4H-SiC in P6_3mc, complex of the oxygen interstitial and the nitrogen interstitial, 4H polytype, charge +1, Cs symmetry, atom: the defect's N, with 2 C and 1 Si as neighbours / r2SCAN meta-GGA / ωE (stiffest axis, all other atoms clamped) 1176 cm-1 / Einstein wavenumber along the intermediate principal axis (all other atoms fixed) 843 cm-1 / lowest principal Einstein frequency of the atom with the rest of the lattice held fixed 172 cm-1
beta-Si3N4 in P6_3/m, complex of antisite silicon on the nitrogen sublattice and aluminum on the silicon site, charge +4, Cs symmetry, atom: the defect's Al, with 4 N as neighbours / r2SCAN meta-GGA / ωE (stiffest axis, all other atoms clamped) 531 cm-1 / Einstein wavenumber along the intermediate principal axis (all other atoms fixed) 377 cm-1 / lowest principal Einstein frequency of the atom with the rest of the lattice held fixed 334 cm-1
diamond cubic Si in Fd-3m, complex of the nitrogen interstitial and substitutional germanium, charge +1, Cs symmetry, atom: the defect's N, with 3 Si as neighbours / r2SCAN meta-GGA / ωE (stiffest axis, all other atoms clamped) 763 cm-1 / Einstein wavenumber along the intermediate principal axis (all other atoms fixed) 728 cm-1 / lowest principal Einstein frequency of the atom with the rest of the lattice held fixed 263 cm-1